DFT results

With a mean-field microkinetic model on rev-vdW-DF2 (worse than guessing on published processes), we obtain for the NiSi thermal ALD recipe (first pulse: Ni(TMEDA)Cl2, second pulse: SiH2Cl2, substrate: Ni/Si-terminated NiSi(111)) (doses: 10 Pa for 2 s then 100 Pa for 10 s, with 5 s purges, tmeda: tetramethylethylenediamine) (remark: this model missed its lab check; growth from the precursor alone may be false; the model has no sink for the precursor's carbon, so any that stays limits growth; no sign that the precursor is stable; some by-products' volatility is assumed; rests on which adsorbates are assumed to crowd each other; a dose's limit may be the assumed depth at some temperatures) an upper temperature limit of the ALD window (scanned from 50 to 400 °C) of 400 °C.
Calculations on an O atom (of a hydroxyl; neighbours Zn at 1.99 Å (which has 4 O), Zn at 2.01 Å (4 O), Zn at 2.02 Å (4 O); H at 0.995 Å; 1.0 Å from the defect) at interstitial H (charge +1; as a hydroxyl; nearest metals Zn at 2.5 Å, Zn at 2.5 Å, Zn at 2.5 Å, Zn at 2.6 Å and Zn at 2.7 Å) in a-In-Zn-O (cation ratio In:Zn = 1:3) with DFT-r2SCAN (remark: such values missed their lab check; a learned potential made the glass) yield a ¹⁷O QCC (C_Q) of -4.24 MHz and a quadrupolar asymmetry of 0.62.